Calculated properties

## Al/Al(111), single adatom at an A-type step with alternating Al and In edge atoms
r²SCAN+rVV10 results
remark: this method missed its lab check on metal adatoms; the adatom is metastable, as it's lower once it enters or rearranges the surface; the added element's arrangement is assumed
energy change on adsorbing a free atom at the step's foot (negative if bound): -3.441 eV

## a single Ru adatom at a B step (with a triangular microfacet) of Mg(0001)
RPBE results
remark: the same calculation in r2SCAN+rVV10 missed its lab check on metal adatoms; the adatom is metastable, as it's lower once it enters or rearranges the surface; functionals disagree on its spin
energy change on adsorbing a free atom at the step's foot (negative if bound): -4.210 eV